First-principles data

With HSEsol, we obtain for a (10$\bar{1}$0) slab of Sn$_{2}$ZnHf$_{6}$ (≈13-Å-thick layer with the outermost Sn substituted by Sb, indices in the ordered crystal's lattice basis) a density of states within about 0.2 eV of the Fermi level of 0.627 states/eV per atom.